When the band of the bend of OH bonded to Si (mixed with the Si-O stretch of OH bonded to Si; motion of the slab's own bonds; 4 modes per cell) at the reacting site before the step O-H* + MoOCl4 → O-MoOCl3* + HCl on α-cristobalite SiO2(101) surface with 4.9 single silanol groups per nm² (simulation cell of 1.6 nm²) is calculated with DFT-PBEsol (remark: such values missed their lab check in r2SCAN+rVV10), the intensity-weighted average harmonic wavenumber is 992 cm-1.